Simulation summary

Formula & System & Theory & Remark & Result \\
\hline
bare Cu(111) substrate & ordered monolayer of the phosphonic acid C12H27O3P (R-PO(OH)2 → RPO3* + H2, R = dodecyl), 5.21 molecules per nm², 2 per cell & rev-vdW-DF2 & includes a rearrangement of the surface; without spin, though the layer may be magnetic & number of gauche bonds in the tails 0 per cell; mean number of bonds to the surface 5 per molecule; mean bond length from the molecule's O to the surface's Cu 2.03 Å \\
(0001)-oriented alpha-quartz SiO$_2$ substrate with 9.7 geminal surface hydroxyls per nm² & ordered monolayer of the aminosilane C12H29NSi (O-H* + R-SiMe2(NMe2) → O-SiMe2R* + HNMe2, R = octyl), 3.25 molecules per nm², 2 per cell & rev-vdW-DF2 & - & number of gauche bonds in the tails 0 per cell; mean number of bonds to the surface 1 per molecule; mean bond length from the molecule's Si to the surface's O 1.69 Å \\
bare Ru(0001) substrate & ordered monolayer of the sulfonic acid C8H18O3S (R-SO3H → RSO3* + ½ H2, R = octyl), 3.17 molecules per nm², 1 per cell & rev-vdW-DF2 & - & number of gauche bonds in the tails 0 per cell; mean number of bonds to the surface 3 per molecule; mean bond length from the molecule's O to the surface's Ru 2.23 Å \\
bare W(110) substrate & ordered monolayer of the phosphonic acid C11H25O3P (R-PO(OH)2 → RPO3H* + ½ H2, R = undecyl), 4.04 molecules per nm², 2 per cell & rev-vdW-DF2 & - & number of gauche bonds in the tails 0 per cell; mean number of bonds to the surface 3 per molecule; mean bond length from the molecule's O to the surface's W 2.30 Å \\
pristine m-HfO$_2$($\bar{1}$11) & ordered monolayer of the carboxylic acid C12H24O3 (R-COOH → RCOO* + H*, R = 11-hydroxyundecyl, H* on a surface anion), 4.58 molecules per nm², 2 per cell & rev-vdW-DF2 & - & number of gauche bonds in the tails 0 per cell; mean number of bonds to the surface 1.5 per molecule; mean bond length from the molecule's O to the surface's Hf 2.18 Å \\
bare (111)-oriented Cu$_2$O surface & ordered monolayer of the carboxylic acid C5H10O2 (R-COOH → RCOO* + H*, R = butyl, H* on a surface anion), 4.84 molecules per nm², 3 per cell & rev-vdW-DF2 & a non-stoichiometric surface may be more stable; not every molecule is bonded to the surface; protons moved, so the layer isn't quite the equation's product; includes a rearrangement of the surface & number of gauche bonds in the tails 0 per cell; mean number of bonds to the surface 1 per molecule; mean bond length from the molecule's O to the surface's Cu 2.01 Å \\
bare Mo(110) substrate & ordered monolayer of the phosphonic acid C11H25O4P (R-PO(OH)2 → RPO3H* + ½ H2, R = 11-hydroxyundecyl), 3.58 molecules per nm², 1 per cell & rev-vdW-DF2 & - & number of gauche bonds in the tails 0 per cell; mean number of bonds to the surface 3 per molecule; mean bond length from the molecule's O to the surface's Mo 2.29 Å \\
bare Au(111) substrate & ordered monolayer of the phosphonic acid C12H27O3P (R-PO(OH)2 → RPO3H* + ½ H2, R = dodecyl), 4.58 molecules per nm², 1 per cell & rev-vdW-DF2 & without the herringbone reconstruction & number of gauche bonds in the tails 0 per cell; mean number of bonds to the surface 2 per molecule; mean bond length from the molecule's O to the surface's Au 2.27 Å \\